Q: What does HISS give for rhodium at a substitutional site in germanium (Ge) (total spin moment of 1 μB in the 0 charge state and 0 μB in the -1 charge state) (remark: this method missed its lab check)?
A: The (-1/0) level relative to the valence band maximum is 0.57 eV and the (-1/0) level's depth below the conduction band minimum is 0.49 eV.

Q: What does PBE0-D3(BJ) on r2SCAN+rVV10 geometries give for the reaction B-O + H2O → B-OH + H-O of one molecule with one B-O bond in borophosphosilicate glass (Si28B6P4O75, B:P:Si = 3:2:14) (single representative site, bond length 1.38 Å, bond angle 142° at the leaving O, nearest neighbors 3 O for the attacked B and 1 B and 1 P for the leaving O) (remark: the glass is a bond-switching model)?
A: The theoretical zone-centre energy gap of the cell prior to the molecule's arrival is 7.81 eV, the theoretical zone-center band gap of the supercell with the intact molecule next to the reaction site is 7.75 eV, the theoretical zone-center band gap of the transition-state supercell is 7.35 eV and the theoretical E_g(Γ) of the product cell is 7.74 eV.

Task: estimate the RPBE ΔSCF on r2SCAN+rVV10 geometries result for a surface Ru atom (bonded to 6 Al and 4 Ru, and to Cl of the adsorbate; 0.1 Å above the adsorbate-free surface's top heavy atom; one of 3 alike) beside reacted TaCl5 (split into Cl4Ta (on Al and Ru) and Cl (on Al and Ru)) on clean RuAl(110) (adsorbed at an areal density of 1.00/nm²) (remark: its lab check passed, but had no case like this; its calibration, in a metal, may not carry over; other products may be lower).
Answer: Ru 3d5/2 core-level binding energy relative to E_F (calibrated against one experimental peak) 278.72 eV

Q: What does RPBE//rev-vdW-DF2 give for Ru(0001) with adsorbed CH3CH(CH3)CHC(CH3)CH3 (remark: the same calculation in rev-vdW-DF2 missed its lab check)?
A: The adsorption energy ΔE_ads (exothermic negative) is 0.61 eV and the formation energy relative to CH4(g) and H2(g) is 6.59 eV.

Task: estimate the rev-vdW-DF2 result for cyclo[CH2CH2CH2CHCH] adsorbed on Al-terminated γ-TiAl(110) (remark: this method missed its lab check).
Answer: adsorption energy ΔE_ads (exothermic negative) -0.54 eV and formation energy relative to CH4(g) and H2(g) 4.27 eV

Task: estimate the r2SCAN on r2SCAN+rVV10 geometries result for reacted MeCHO (inserted into a surface Si-Si bond) on Si(100)-2×1 surface saturated with H–Si–Si–OH dimers, all oriented the same way within a row (adsorbed at an areal density of 0.85/nm²) (remark: other products may be lower).
Answer: adsorbate-induced vacuum level shift relative to the adsorbate-free surface -0.16 eV

Task: estimate the ωB97M-V/SMD//B3LYP-D4 result for the aqueous cleavage of the Si-N bond of Si(NH2)3-NH2 (a cluster model of silicon nitride) by acetic acid (1 M etchant, 3 more waters treated explicitly, associative channel) (remark: this method missed its lab check; the change with temperature is unreliable; ωB97M-V's Si-N barriers are far below those from measured etch rates).
Answer: Gibbs free energy barrier at 80 °C (largest rise from the reactants or any preceding minimum) 33.9 kJ mol⁻¹ and log10 of the per-bond transition state theory rate in s⁻¹ at 80 °C in 1 M etchant 7.9

Task: estimate the HSE06-D3//r2SCAN+rVV10 result for H2O2 adsorbed on amorphous SiO2 with 4.1 Si-CH3 per nm² (coverage 0.69 per nm², intact) (remark: not checked against measurements; one small patch, and a learned potential made the glass; at best metastable, as a reacted form is lower in r2SCAN+rVV10).
Answer: adsorbate binding energy E_b (more negative = stronger binding) -0.47 eV

Task: estimate the unimolecular rate theory on ωB97M(2)//PBE0-D3(BJ) result for gaseous NiO (partial pressure 10 Pa in 100 Pa of N2) (remark: the same calculation in ωB97M-V missed its lab check on main-group rates; a ground state's spin is unsure).
Answer: log10 of an upper bound on the summed rates of all one-step unimolecular decomposition channels in s⁻¹ at 100 °C -53.7, log10 of an upper bound on the summed rates of all one-step unimolecular decomposition channels in s⁻¹ at 200 °C -41.0, log10 of an upper bound on the summed rates of all one-step unimolecular decomposition channels in s⁻¹ at 300 °C -32.6 and log10 of an upper bound on the summed rates of all one-step unimolecular decomposition channels in s⁻¹ at 400 °C -26.8

Q: What does PBEsol (partly with r2SCAN force constants) + T-matrix and Boltzmann transport give for zinc at a substitutional site in cubic diamond (carbon) (defect density 1e20 cm-3, +1 charge state, 3 unpaired spins, 300 K, BTE-RTA, electron-phonon scattering not included) (remark: the same calculation in r2SCAN missed its lab check on dopants that give free carriers; leaves out scattering by the defect's spin or reorientation; from a small supercell, whose images affect the defect strongly)?
A: The frequency at which the cumulative κ_L reaches 50% of its total is 11 THz and the phonon mean free path Λ corresponding to a normalized cumulative thermal conductivity of 50% is 190 nm.

Task: estimate the rev-vdW-DF2 result for the reaction MoCp(CO)2(NO)* → Mo(CO)2(NO)* + (Cp)* on Mo(321) precovered with 1.8 (Cp) per nm² (1.67 nm² cell) (remark: the barrier may be far too high, as the path may not begin at the reactant's lowest pose).
Answer: length of the breaking Mo-C bond in the transition state 2.76 Å, TS imaginary mode frequency with a frozen slab (absolute value) 47 1/cm, net adsorbate charge at the transition state from Bader analysis -3.73 e and change in forward activation energy on including zero-point energy -0.11 eV

Task: estimate the HSE06 on r2SCAN geometries result for a Zn atom (bonded to 3 O; to 4 O without the defect; 1.81 Å from the defect) at an O vacancy (charge 0; the missing O was bonded to 1 In and 3 Zn; nearest metals Zn at 1.8 Å, Zn at 1.8 Å, Zn at 1.8 Å, In at 2.2 Å and Zn at 3.1 Å) in amorphous indium zinc oxide with an atomic In:Zn ratio of 1:3 (remark: such values missed their lab check; a learned potential made the glass; includes a lasting rearrangement of the glass).
Answer: ⁶⁷Zn NQCC (C_Q) 16.6 MHz